First-principles data

- rhombohedral Ti4C3Bi (space group R-3m), (0001)-oriented surface: DFT-r2SCAN surface energy 0.3 J m-2
- tetragonal Pt5AgSi (space group P4/mmm), (113)-oriented surface: DFT-r2SCAN surface energy 1.6 J m-2
- hexagonal Y2OsGa3 (space group P63/mmc), (11-20)-oriented surface: DFT-r2SCAN surface energy 1.4 J m-2
- MgSiAsP (space group I212121), (102) surface: r2SCAN+rVV10 surface energy 0.9 J m-2
- tetragonal Bi16O25 (space group I-42m), (101)-oriented surface: r2SCAN+rVV10 (remark: perhaps lowered by a distortion) surface energy 0.5 J m-2
- monoclinic SrMg2Ga2N4 (space group Cm), (30-1)-oriented surface: DFT-r2SCAN (remark: may be polar) surface energy 1.3 J m-2
- orthorhombic FeSiB (space group Cmcm), (151)-oriented surface: DFT-r2SCAN surface energy 1.0 J m-2
- rhombohedral CuTaF6 (space group R-3), (10-11)-oriented surface: r2SCAN+rVV10 surface energy 0.3 J m-2
- monoclinic SiI2Br (space group C2/m), (11-2)-oriented surface: r2SCAN+rVV10 surface energy 0.1 J m-2
- trigonal Y3C2 (space group P-3m1), (0001)-oriented surface: DFT-r2SCAN surface energy 0.6 J m-2
- hexagonal NbMn2 (space group P63/mmc), (21-30)-oriented surface: DFT-r2SCAN surface energy 2.4 J m-2
- rhombohedral Mn3CoSi4 (space group R3), (0001)-oriented surface: DFT-r2SCAN surface energy 2.0 J m-2
- pyrochlore scandium pyrogermanate, (111)-oriented surface: DFT-r2SCAN (remark: may be polar) surface energy 1.7 J m-2
- hexagonal LaAg2Al3 (space group P6/mmm), (30-31)-oriented surface: DFT-r2SCAN surface energy 1.2 J m-2
- chalcopyrite BeSnAs2 (space group I-42d), (112) surface: DFT-r2SCAN (remark: may be polar) surface energy 0.9 J m-2
- delta-yttrium sulfide (space group P21/m), (001)-oriented surface: r2SCAN+rVV10 surface energy 0.8 J m-2
- Sc4IrGa12 (space group Im-3m), (110) surface: DFT-r2SCAN surface energy 1.3 J m-2
- tetragonal Ag2CdGeTe4 (space group I-4), (001)-oriented surface: r2SCAN+rVV10 (remark: may be polar) surface energy 0.5 J m-2
- K2TeI6 (space group P21/c), (100) surface: r2SCAN+rVV10 surface energy 0.2 J m-2
- cubic La12Ni6Zn (space group Im-3), (100)-oriented surface, spin-restricted: DFT-r2SCAN surface energy 0.9 J m-2
- rhombohedral AlS (aluminum monosulfide) (space group R3m), (11-20)-oriented surface: r2SCAN+rVV10 surface energy 1.0 J m-2
- cubic Ti2VIn (space group Fm-3m), (100)-oriented surface: DFT-r2SCAN surface energy 1.8 J m-2
- triclinic CaZrGeO5 (space group P-1), (110)-oriented surface: DFT-r2SCAN surface energy 0.9 J m-2
- cubic Rb6MgBr8 (space group Fm-3m), (110)-oriented surface: DFT-r2SCAN surface energy 0.2 J m-2
- orthorhombic ZnSnN2 (space group Pna21), (010) surface: r2SCAN+rVV10 surface energy 1.8 J m-2
- Rb2Lu4Cu4S9 (space group C2/m), (001) surface: DFT-r2SCAN surface energy 0.5 J m-2
- orthorhombic RaSbO2I (space group Cmcm), (130)-oriented surface: r2SCAN+rVV10 surface energy 0.4 J m-2
- BaGdZn2Ge2 (space group P63/mmc), (10-14) surface: DFT-r2SCAN surface energy 0.9 J m-2
- orthorhombic Zr3Zn11 (space group Immm), (100)-oriented surface: DFT-r2SCAN surface energy 1.6 J m-2
- cubic Ta6Co16Ge7 (space group Fm-3m), (311)-oriented surface: DFT-r2SCAN surface energy 2.4 J m-2
- pyrite-type nickel diarsenide (space group Pa-3), (111)-oriented surface, spin-restricted: DFT-r2SCAN surface energy 1.1 J m-2
- monoclinic CaVSi2O6 (space group C2/c), (010)-oriented surface: r2SCAN+U surface energy 1.2 J m-2